{"formula": "amorphous oxide of Ga and Zn in the atomic ratio 2:1", "case": "O atom (bonded to 3 Ga and 1 Zn; to 3 Ga without the defect; 2.80 Å from the defect) at an O vacancy (charge +2; the missing O was bonded to 2 Ga and 1 Zn; nearest metals Ga at 1.9 Å, Ga at 2.0 Å, Zn at 2.0 Å, Zn at 3.2 Å and Ga at 3.3 Å)", "xc": "HSE06 on r2SCAN geometries", "remark": "such values missed their lab check; a learned potential made the glass; includes a lasting rearrangement of the glass; the sign means little, as η is near 1", "nuclear quadrupole coupling constant C_Q of ¹⁷O [MHz]": -2.90}
{"formula": "reaction Si₂Cl₆* → SiCl₂SiCl₃* + Cl* on Si-terminated IrSi(011) (axes b < a < c) precovered with 5.1 F per nm²", "case": "1.57 nm² cell", "xc": "rev-vdW-DF2", "remark": "this method missed its lab check on clean surfaces' barriers; the saddle has no imaginary mode on a rigid slab", "intrinsic activation energy of the surface step, from the adsorbed reactant [eV]": 1.40, "energy of the activated complex relative to the reactant in the gas phase [eV]": 0.86}
{"formula": "one Sc atom on free-standing monolayer 1H-WSe2 with two neighbouring Se vacancies in the upper face", "case": "where it lands from above, in a periodic sheet of 79 atoms", "xc": "HSE06+rVV10 on r2SCAN+rVV10 geometries", "energy of the highest occupied state referenced to the atom-side vacuum level [eV]": -4.90, "bottom empty electronic level, measured from the vacuum level on the side where the atom sits [eV]": -3.95}
{"formula": "single Ta atom adsorbed at the B step edge (triangular microfacet) of Pd(111)", "xc": "DFT-PBEsol", "remark": "the same calculation in r2SCAN+rVV10 missed its lab check on metal adatoms; the program warned about an electronic state; one such structure, met by chance", "adsorption energy of the atom from vacuum, after it has incorporated into or reconstructed the surface [eV]": -10.898}
{"formula": "orthorhombic Sb2Se3", "sg": "Pnma", "case": "N on Se's site, on the 4c site with 3 Sb neighbours at a mean 2.87 Å", "xc": "DFT-HSE06", "remark": "a further charge may be stable; not checked against measurements", "lowest stable defect charge state [e]": -1}
{"formula": "low-cristobalite SiO₂(101) (single-silanol coverage: 4.9 nm⁻²)", "case": "band of the O-H stretch of OH bonded to Hf and Si (one mode per cell) at the reacting site after the step O-Hf(OMe)3* + H2O → O-Hf(OH)(OMe)2* + MeOH (earlier: Hf(OMe)4 monomer binds at O-H and loses OMe as MeOH), 1.6 nm² cell", "xc": "DFT-PBEsol", "remark": "the product may have lower forms", "average interatomic distance in the bonds that stretch [Å]": 0.983}
{"formula": "vacant Al site close to the coherent, pseudomorphic Al₀.₅Ga₀.₅N/GaN(0001) interface", "case": "4.1 Å into the Al0.5Ga0.5N from interface 1, the Ga face, (0001), of GaN against Al0.5Ga0.5N, at a site bonded to 4 N, Fermi level at the VBM of GaN, against fcc Al", "xc": "DFT-HSE06", "remark": "one site in one model; the defect moves or rebonds away from this site; a hybrid's energy for a metal is a doubtful reference; not checked against measurements", "E_f (q = +2) [eV]": 8.17}
{"formula": "aqueous oxidation of the Si-H bond of Si-H on the dimer of a nine-atom cage cut from Si(100) and capped with H (a cluster model of silicon) by H2SO5", "case": "3 further explicit waters, etchant at 1 mol/L, its parts already together, one-step oxidation", "xc": "ωB97M-V/SMD//B3LYP-D4", "remark": "this method missed its lab check", "reactant-complex free energy at 25 °C, referenced to the free reactants [kJ mol⁻¹]": 26.2, "G(product complex) − G(separated reactants) at 25 °C [kJ mol⁻¹]": -393.7}
{"formula": "ferroelectric lithium tantalate", "case": "Re incorporated on the Ta sublattice (ReTa)", "xc": "DFT-r2SCAN", "remark": "the spin is unsure", "unpaired electron count at charge +2": 0.0, "unpaired electron count at charge +1": 1, "unpaired electron count at charge 0": 2, "unpaired electron count at charge -1": 3, "unpaired electron count at charge -2": 2, "unpaired electron count at charge -4": 0.0}
{"formula": "O vacancy in amorphous In-Ga-Sn-Zn oxide (In:Ga:Sn:Zn = 2:1:1:2)", "xc": "DD-PBE0", "remark": "a learned potential made the glass; leaves out levels buried in the valence band; some of its traps are shallow in r2SCAN, and may ionise in a larger cell", "SD over sites of the filled KS defect level, q = 0 [eV]": 0.33}
{"formula": "gaseous AsCl2(NHMe)", "case": "name: dichloro(methylamino)arsine", "xc": "binary-encounter-Bethe (BEB) theory on G0W0 levels//ωB97X-D3(BJ)", "remark": "not checked against measurements", "incident electron energy at maximum ionization cross section [eV]": 68}
{"formula": "a-In–Ga–Zn–O with cation ratio In:Ga:Zn = 3:1:1", "case": "In atom (with a share of the trapped electrons; neighbours O at 2.18, 2.19, 2.29 and 2.58 Å; nearest metal Zn at 2.72 Å; 2.22 Å from the defect) at an O vacancy holding one H (charge -1; as H on metal; the missing O was bonded to 2 In and 2 Zn; nearest metals Zn at 1.9 Å, In at 2.2 Å, In at 2.3 Å, Zn at 2.3 Å and Zn at 3.0 Å)", "xc": "DFT-r2SCAN", "remark": "not checked against measurements; a learned potential made the glass; it may ionize in a larger cell; metals trap two of the electrons, and in HSE06 such forms are almost never as stable as charge +1; without the cell's charged background, about 0.2 eV higher per unit of positive charge; with the core hole its sign may differ", "In 1s binding energy shift without final-state effects, relative to the In average in the defect-free film [eV]": 0.09, "defect-induced initial-state shift in the In 1s binding energy of the same atom [eV]": 0.12}
{"formula": "transfer of one hydrogen atom from H₂O* to the surface, leaving OH*, on Mo(321) initially covered with 2.4 Cp rings/nm²", "case": "1.67 nm² cell", "xc": "r2SCAN+rVV10//rev-vdW-DF2", "remark": "the same calculation in rev-vdW-DF2 missed its lab check on clean surfaces' barriers; the layer has a lower arrangement that the search missed; any barrier to entering the layer is left out", "energy of the activated complex relative to the reactant in the gas phase [eV]": -0.30}
{"formula": "a-In–Ga–Zn–O with cation ratio In:Ga:Zn = 4:1:1", "case": "In atom (bonded to 5 O and 1 H; to 5 O without the defect; 2.29 Å from the defect) at an O vacancy holding one H (charge -1; as H on metal; the missing O was bonded to 3 In; nearest metals In at 2.0 Å, In at 2.1 Å, In at 2.3 Å, In at 3.1 Å and In at 3.3 Å)", "xc": "DFT-r2SCAN", "remark": "not checked against measurements; a learned potential made the glass; metals trap two of the electrons, and in HSE06 such forms are almost never as stable as charge +1; includes a lasting rearrangement of the glass; without the cell's charged background, about 0.2 eV higher per unit of positive charge; with the core hole its sign may differ", "In 1s binding energy shift without final-state effects, relative to the In average in the defect-free film [eV]": -0.17, "defect-induced initial-state shift in the In 1s binding energy of the same atom [eV]": -0.03}
{"formula": "*NHNH → *NHN + *H over Ir(100)", "xc": "harmonic transition-state theory on rev-vdW-DF2", "remark": "this method missed its lab check on barriers", "log10 of the rate constant of the forward reaction in s⁻¹ at 200 °C": 2.8, "log10 of the rate constant of the forward reaction in s⁻¹ at 300 °C": 4.7, "log10 of the rate constant of the forward reaction in s⁻¹ at 400 °C": 6.0, "common logarithm of the rate constant of the back reaction in s⁻¹ per site, at 300 °C and unit coverages": 4.1, "common logarithm of the reaction probability per molecule striking the surface from the gas at 300 °C": 0.0}
{"formula": "cubic BAs", "sg": "F-43m", "case": "S migration by the interstitial mechanism, path: the lowest for long-range travel, charge 0", "xc": "DFT-r2SCAN", "remark": "an unconfirmed saddle; not checked against measurements", "lowest eigenvalue of the saddle-point elastic dipole tensor relative to the orientation-averaged ground state (positive for lattice expansion) [eV]": -13.9, "ΔP2 (ΔP1 ≤ ΔP2 ≤ ΔP3), principal values of the saddle-point elastic dipole minus the orientation-averaged ground-state dipole, positive = expansive [eV]": 4.5, "maximum eigenvalue of the elastic dipole difference P_saddle − ⟨Pgs⟩, with ⟨ ⟩ the average over orientations (positive = expansive) [eV]": 16.7}
{"formula": "bixbyite In₂O₃(111) fluorinated to 3.4 bridge-bonded F atoms nm⁻²", "case": "surface O atom (bonded to H and 3 In; 0.8 Å below the adsorbate-free surface's top heavy atom) beside reacted HCOOH (split into CHO2 (on In) and H (on O)), coverage 0.56 per nm²", "xc": "r2SCAN ΔSCF on r2SCAN+rVV10 geometries", "remark": "its lab check passed, but had no case like this; other products may be lower", "O 1s binding energy (referenced to the vacuum level of the adsorbate-free surface, calibrated to one measured line) [eV]": 537.99, "O 1s CLS relative to the substrate component [eV]": 2.60, "initial-state component of the O 1s binding energy shift with respect to the substrate line [eV]": 1.56, "core-hole screening contribution to the O 1s BE shift relative to the substrate signal [eV]": 1.04}
{"formula": "zincite (zinc oxide)", "case": "Ga–vacancy defect pair (GaZn–VZn), in its lowest form at each charge", "xc": "DFT-HSE06", "remark": "not checked against measurements", "formation energy relative to the unstrained crystal at -1.5% hydrostatic volume strain, defect charge 0 [meV]": 14, "formation energy relative to the unstrained crystal at +1.5% hydrostatic volume strain, defect charge 0 [meV]": -32, "E_form(ε_biax = -2%) − E_form(ε_biax = 0), (001) plane, q = 0 [meV]": -29, "E_form(ε_biax = +2%) − E_form(ε_biax = 0), (001) plane, q = 0 [meV]": -51, "change in defect formation energy at -1% strain under uniaxial stress along [100] for charge state 0, most favorable orientation [meV]": -4, "change in defect formation energy at +1% strain under uniaxial stress along [100] for charge state 0, most favorable orientation [meV]": -8}
{"formula": "bare monoclinic ZrO2(001)", "case": "reacted MeOH (split into CH3O (on Zr) and H (on O)), coverage 0.93 per nm²", "xc": "r2SCAN on r2SCAN+rVV10 geometries", "remark": "the surface is metastable, as it has a lower form; other products may be lower", "adsorption-induced vacuum level shift ΔE_vac (relative to the surface without adsorbate) [eV]": -0.43}
{"formula": "a 4-atom Ni cluster on bare rutile TiO2(110)", "case": "unreacted with the surface", "xc": "rev-vdW-DF2", "remark": "the same calculation in r2SCAN+rVV10 missed its lab check; depends on the slab's thickness", "E(heaped or upright) − E(flat-lying) [eV]": -0.35}
{"formula": "ZrO₂ in the tetragonal P42/nmc structure with Al replacing 6.25% of the cations and H replacing 3.12% of the anions", "case": "stress-free, one quasi-random Zr30Al2O62H2 cell", "xc": "r2SCAN+rVV10", "Bader charge of Al (average) [e]": 2.59, "Bader charge of Zr (average) [e]": 2.69, "Bader charge of O (average) [e]": -1.36, "Bader charge of H (average) [e]": -0.61}
{"formula": "4H-SiC", "sg": "P63mc", "case": "C on Si's site next to N on C's site, 4H polytype, charge 0, Cs symmetry, local vibrational mode: the highest of 3, mostly of atoms other than the defect's C and N, in a phonon gap", "xc": "HSE06 at r2SCAN's lattice", "remark": "its lab check passed, but had no case like this", "harmonic wavenumber ν̃ [cm-1]": 722}
{"formula": "clean GaP (001) 2×4 mixed-dimer structure", "case": "reaction Sb(CH3)3(g) → Sb(CH3)2* + CH3* (dissociative adsorption; Sb(CH3)2 goes to the P atom and CH3 to the Ga atom) at the two atoms of one dimer (bare Ga and bare P), 2.36 nm² cell", "xc": "transition-state theory on rev-vdW-DF2//r2SCAN+rVV10", "remark": "r2SCAN+rVV10 missed its lab check on barriers", "base-10 logarithm of the forward reaction rate (s⁻¹ per vacant site) for the gaseous reactant at 1 Torr and 400 °C": -3.5, "base-10 logarithm of the forward reaction rate (s⁻¹ per vacant site) for the gaseous reactant at 1 Torr and 550 °C": -2.4, "base-10 logarithm of the forward reaction rate (s⁻¹ per vacant site) for the gaseous reactant at 1 Torr and 700 °C": -1.6, "log10 of the rate constant (s⁻¹) for reaction from the adsorbed state at 400 °C": 1.3, "log10 of the rate constant (s⁻¹) for reaction from the adsorbed state at 550 °C": 3.4, "log10 of the rate constant (s⁻¹) for reaction from the adsorbed state at 700 °C": 4.8}
{"formula": "bare Ru(0001)", "case": "band of the Ru-C stretch of CH bonded to two C and Ru (mixed with the skeletal bend at CH bonded to two C and Ru; one mode per cell) at the reacting site before the step C5H5* + H* → CpH (earlier: CpH dissociates at a bond to H), 1.0 nm² cell", "xc": "rev-vdW-DF2", "average interatomic distance in the bonds that stretch [Å]": 2.163}